Computed values

Compound & System & Theory & Remark & Lower end of the Pd–Pd bond-length range [Å] & max. Pd-Pd bond distance [Å] & Pd–C bond length to the adsorbate [Å] \\
\hline
clean Pd(111) surface & surface Pd atom (bonded to 9 Pd, and to C of the adsorbate; 0.1 Å above the adsorbate-free surface's top heavy atom; one of 4 alike) beside the adsorbed product of the step CoCp(CO)2 → Co(C5H5)(CO)* + CO*, surface concentration Γ = 0.95 nm⁻² & r2SCAN+rVV10 & may be in another magnetic state; the product may have lower forms & 2.73 & 2.81 & 2.05 \\